compound, system, theory, remark, result
"TiN(111), with a full layer of NH in the places of the next N", "C atom (in C9H21O3Ti; bonded to 3 H and C; one of 6 alike) of the adsorbed product of the step N-H* + Ti(OiPr)4 → N-Ti(OiPr)3* + iPrOH, coverage 1.08 per nm²", PBEsol ΔSCF on r²SCAN+rVV10 geometries, "its lab check passed, but had no case like this; an idealized termination; the product may have lower forms; the hole is probably overscreened in this small cell", "C 1s BE (vs. EF, one-point calibration to experiment) 286.15 eV"
hydroxylated (-111) surface of monoclinic ZrO2 with 4.5 bridging OH groups per nm², "C atom (bonded to 2 H, C and Al, and to Zr of the surface) of intact adsorbed AlEt3, 0.75 nm⁻² coverage", r²SCAN ΔSCF on r²SCAN+rVV10 geometries, "its lab check passed, but had no case like this; a bond of the surface opens", "EB(C 1s) (adsorbate-free surface E_vac = 0, calibrated to one experimental line) 288.14 eV"
amorphous SiO2 with 2.1 OSiMe3 and 2.1 OH per nm², "surface C atom (bonded to 3 H, and to O of the adsorbate; level with the adsorbate-free surface's top heavy atom) beside reacted O3 (turned into CH3O3 (with CH3 from the slab, on Si)), coverage 0.69 per nm²", HSE06 ΔSCF on r²SCAN+rVV10 geometries, "its lab check passed, but had no case like this; one small patch, and a learned potential made the glass; the surface is metastable, as it has a lower form; other products may be lower", "EB(C 1s) (adsorbate-free surface E_vac = 0, calibrated to one experimental line) 291.20 eV"
hydroxylated (0001) surface of α-Al2O3 with a bridging OH density of 15.3 nm⁻², "C atom (in C4H10AlO4; bonded to 3 H and Al) of the adsorbed product of the step O-AlMe(OiPr)* + O3 → O-AlMe(OCMe2-OOOH)* (earlier: AlMe2(OiPr) monomer binds at O-H and loses Me as CH4), 0.73 nm⁻² coverage", r²SCAN ΔSCF on r²SCAN+rVV10 geometries, "its lab check passed, but had no case like this; the product may have lower forms", "EB(C 1s) (adsorbate-free surface E_vac = 0, calibrated to one experimental line) 287.33 eV"
Ru(0001) surface with a monolayer of hydrogen adsorbed at fcc hollow sites, "C atom (bonded to 2 H, N and C; one of 4 alike) of intact adsorbed SiH2(NEt2)2, 0.63 nm⁻² coverage", r²SCAN ΔSCF on r²SCAN+rVV10 geometries, "its lab check passed, but had no case like this; at best metastable, as a reacted form is lower", "C 1s BE (vs. EF, one-point calibration to experiment) 285.46 eV"
monoclinic HfO2(-111) hydroxylated to 2.3 bridged and 2.3 terminal OH groups/nm², "C atom (bonded to H, O and 2 C; one of 4 alike) of intact adsorbed Ti(OiPr)4, 0.57 nm⁻² coverage", PBEsol ΔSCF on r²SCAN+rVV10 geometries, "its lab check passed, but had no case like this", "EB(C 1s) (adsorbate-free surface E_vac = 0, calibrated to one experimental line) 291.22 eV"
β-Si3N4(0001) with 6.0 NH2 and 6.0 NH per nm², "C atom (in a molecule with no bond to the surface; bonded to 2 H, C and Si) of intact adsorbed (3-aminopropyl)triethoxysilane, coverage 0.67 per nm²", PBEsol ΔSCF on r²SCAN+rVV10 geometries, "its lab check passed, but had no case like this", "EB(C 1s) (adsorbate-free surface E_vac = 0, calibrated to one experimental line) 288.85 eV"
bare W(110), "C atom (bonded to 2 H and 2 C; C-C 1.52 Å) of intact adsorbed BuNH2, coverage 0.88 per nm²", PBEsol ΔSCF on r²SCAN+rVV10 geometries, "its lab check passed, but had no case like this", "C 1s BE (vs. EF, one-point calibration to experiment) 285.01 eV"
Si(111) surface with each outermost Si atom capped by one H atom, "C atom (in C2H2F3O2; bonded to H, 2 O and C) of reacted CF3COOH (turned into C2H2F3O2 (with H from the slab, on Si)), 0.87 nm⁻² coverage", r²SCAN ΔSCF on r²SCAN+rVV10 geometries, other products may be lower, "EB(C 1s) (adsorbate-free surface E_vac = 0, calibrated to one experimental line) 293.24 eV"
bare Cu(111), "C atom (bonded to 3 H and Al; one of 2 alike) of intact adsorbed AlMe2(OiPr), coverage 0.67 per nm²", r²SCAN ΔSCF on r²SCAN+rVV10 geometries, "its lab check passed, but had no case like this", "C 1s BE (vs. EF, one-point calibration to experiment) 282.82 eV"